| crystal | symmetry | functional | W d-projected density of states at the Fermi level [per eV per W atom] |
|---|---|---|---|
| Na3CaW4N8 | R3m, rhombohedral | DFT (r2SCAN) | 0.93 |